Within MACE-MPA-0 (machine-learned potential), a neutral missing Ga atom (site 5 of 5) in rhombohedral Ga₅Al₂As₆Sb [R3m] (42-atom supercell, referenced to the pure elements) is found to have a formation energy of 2.51 eV.
Neutral antisite Mn on the Sn sublattice in rhombohedral ZnMn₂SnO₆ [R3] (40-atom supercell, referenced to the pure elements) was studied in r²SCAN+rVV10, where its formation energy equals -0.80 eV.
Within hybrid DFT (HSE06), a neutral Ga interstitial in tetragonal Ca₂AgGa₆Sn [P4̄m2] (30-atom supercell, referenced to the pure elements) (remark: doubtful: it includes the strain energy of another functional's geometry) is found to have a formation energy of 2.78 eV.
Within DFT (LDA), a neutral missing S atom (site 1 of 3) in a sheet of Nb₂RhS₆ (45-atom supercell, referenced to the pure elements) (remark: doubtful: it includes the strain energy of another functional's geometry) is found to have a formation energy of 2.26 eV.
Within hybrid DFT (HSE06), neutral antisite Se on the Te sublattice (next to 3 Hg and 1 Zn) in monoclinic Hg₃Zn₃Se₂Te₄ [Cm] (36-atom supercell, referenced to the pure elements) (remark: doubtful: it includes the strain energy of another functional's geometry) is found to have a formation energy of -0.24 eV.
Within MACE-MPA-0 (machine-learned potential), neutral Ag at an interstitial site in 4H-SiC [P6₃mc] (72-atom supercell, referenced to the pure elements) is found to have a formation energy of 8.92 eV.
Within DFT (r2SCAN), a neutral missing Ti atom (6-fold site) in hexagonal Ti₃GeN₂ [P6₃/mmc] (48-atom supercell, referenced to the pure elements) is found to have a formation energy of 3.51 eV.
Within r²SCAN+D3(BJ)-ATM, a neutral missing Cd atom (site 5 of 6) in orthorhombic Cd₂SeTe [Pmm2] (24-atom supercell, referenced to the pure elements) (remark: doubtful) is found to have a formation energy of 2.94 eV.
Within SOGGA, a neutral missing Ge atom in orthorhombic GeAl₂O₄ [Ama2] (42-atom supercell, referenced to the pure elements) (remark: doubtful: it includes the strain energy of another functional's geometry) is found to have a formation energy of 5.06 eV.
Within DFT-PBEsol, a neutral N vacancy (site 3 of 3) in In3AlN3As [P3m1] (32-atom cell, from the pure elements) is found to have a formation energy of 1.98 eV.
Within DFT (LDA), a neutral C interstitial in Ni2Cu13 [P-1] (30-atom cell, Cu-rich) (remark: doubtful: it includes the strain energy of another functional's geometry) is found to have a formation energy of 1.86 eV.
Within DFT (r2SCAN), a neutral O vacancy (site 2 of 8) in Mg5Zn3O8 [Pm] (32-atom cell, from the pure elements) is found to have a formation energy of 5.84 eV.
Within DFT (r2SCAN), neutral antisite Te on the Zn sublattice (next to 1 S, 1 Se and 2 Te) in orthorhombic Zn₈SSeTe₆ [Pmm2] (32-atom supercell, referenced to the pure elements) is found to have a formation energy of 3.21 eV.
A neutral Sr interstitial in tetragonal Sr₂YRh₄Sb₃ [P4̄m2] (30-atom supercell, referenced to the pure elements) was studied in hybrid DFT (HSE06) (remark: doubtful: it includes the strain energy of another functional's geometry), where its formation energy equals 3.14 eV.
A neutral Y vacancy (site 2 of 3) in Y6RuI10 [P-1] (34-atom cell, from the pure elements) was studied in hybrid DFT (HSE06), where its formation energy equals 2.11 eV.
Within LAK, a neutral Ga-on-In antisite (site 2 of 3) in In3GaAl2P6 [Pm] (24-atom cell, from the pure elements) (remark: doubtful: it includes the strain energy of another functional's geometry) is found to have a formation energy of -0.37 eV.
Within MS0, a neutral Al vacancy (site 3 of 3) in NbRu5NiAl5 [I-4m2] (24-atom cell, from the pure elements) (remark: doubtful: it includes the strain energy of another functional's geometry) is found to have a formation energy of 4.69 eV.
Within DFT (r2SCAN), a neutral missing Ni atom (12-fold site) in tetragonal SrNi₆P₂ [P4/mmm] (36-atom supercell, referenced to the pure elements) is found to have a formation energy of 1.04 eV.
Within DFT-PBEsol, a neutral B interstitial in Nb4Ir3Rh [Pmmm] (32-atom cell, from the pure elements) is found to have a formation energy of -0.03 eV.
A neutral P vacancy in σ-Ni2P2O7 [P21/c] (44-atom cell, from the pure elements) was studied in r²SCAN+rVV10 (remark: not the ground state; doubtful: it includes the strain energy of another functional's geometry), where its formation energy equals 13.60 eV.
Within DFT (LDA), a neutral Se-on-Te antisite (site 1 of 3) in SnGe3SeTe3 [Pm] (32-atom cell, from the pure elements) (remark: doubtful: it includes the strain energy of another functional's geometry) is found to have a formation energy of -0.08 eV.
Within hybrid DFT (HSE06), a neutral P-on-Ga antisite (next to 2 As and 2 P) in Ga3Al4P2As5 [I-4m2] (28-atom cell, from the pure elements) (remark: doubtful: it includes the strain energy of another functional's geometry) is found to have a formation energy of 3.05 eV.
Within r²SCAN+D3(BJ)-ATM, neutral antisite Al on the In sublattice in trigonal InAl₃PAs₃ [P3m1] (32-atom supercell, referenced to the pure elements) is found to have a formation energy of -0.76 eV.
A neutral Ga vacancy (site 2 of 5) in InGa5P6 [Pm] (24-atom cell, from the pure elements) was studied in SevenNet-0+D3(BJ) (machine-learned potential), where its formation energy equals 3.06 eV.
Neutral H at an interstitial site in rhombohedral MgFeCr₃AlO₈ [R3m] (28-atom supercell, referenced to the pure elements) was studied in TM (remark: not the ground state; doubtful: it includes the strain energy of another functional's geometry), where its formation energy equals 1.60 eV.
Within hybrid DFT (HSE06), a neutral missing P atom in tetragonal Al₅NP₄ [I4̄] (30-atom supercell, referenced to the pure elements) (remark: doubtful: it includes the strain energy of another functional's geometry) is found to have a formation energy of 4.10 eV.
Neutral antisite Zn on the La sublattice in rhombohedral La₂RuZn₃ [R3̄m] (24-atom supercell, referenced to the pure elements) was studied in SevenNet-0 (machine-learned potential) (remark: doubtful: it relaxed to a cell whose proportions differ from the given one's by over 8%), where its formation energy equals -0.11 eV.
A neutral Si-on-Cu antisite (next to 2 Cu and 1 Si) in Ca3Cu4Si2 [C2/m] (27-atom cell, from the pure elements) was studied in DFT-PBEsol, where its formation energy equals -0.97 eV.
A neutral missing W atom (site 1 of 3) in triclinic W₃MoS₃Te₅ [P1] (24-atom supercell, referenced to the pure elements) was studied in DFT (LDA) (remark: doubtful: it includes the strain energy of another functional's geometry), where its formation energy equals 3.07 eV.
A neutral Ga interstitial in monoclinic Ga₅N₂As₃ [C2] (30-atom supercell, referenced to the pure elements) was studied in PET-OMat-S (machine-learned potential), where its formation energy equals 2.61 eV.
A neutral Ar interstitial in KMg2Cd2As3 [R-3m] (32-atom cell, from the pure elements) was studied in DFT-PBEsol, where its formation energy equals 2.11 eV.
Within DFT (r2SCAN), neutral antisite Pt on the Au sublattice in tetragonal PtAu [P4/nmm] (36-atom cell, Pt-rich growth conditions) is found to have a formation energy of 0.19 eV.